Within r2SCAN+rVV10, amorphous Si–La–Al–O–N (25.8 at.% Si, 7.3 at.% La, 5.4 at.% Al, 43 at.% O and 18.4 at.% N) (remark: a learned potential made the glass) is found to have a dens. of 3.66 g/cm^3.